{"compound": "three-step thermal ALD of NbSi2 with NbCl5, Si2Cl6 and H2 pulses, in that order, on Si-terminated NbSi2(10-12)", "system": "doses: 10 Pa for 2 s then 100 Pa for 10 s then 100 Pa for 10 s, with 5 s purges", "method": "a mean-field microkinetic model on RPBE//rev-vdW-DF2 (worse than guessing on published processes)", "remark": "this model missed its lab check; some by-products' volatility is assumed; saturation is unsure, as dense layers rebuild the surface; etching; that may be false, as this functional puts deposition too far uphill", "net areal density of Nb atoms added per cycle at 200 °C [atoms/nm²]": -0.17, "net areal density of Si atoms added per cycle at 200 °C [atoms/nm²]": -0.34, "net areal density of Nb atoms added per cycle at 300 °C [atoms/nm²]": -0.48, "net areal density of Si atoms added per cycle at 300 °C [atoms/nm²]": -0.98, "net areal density of Nb atoms added per cycle at 400 °C [atoms/nm²]": -0.58, "net areal density of Si atoms added per cycle at 400 °C [atoms/nm²]": -1.2}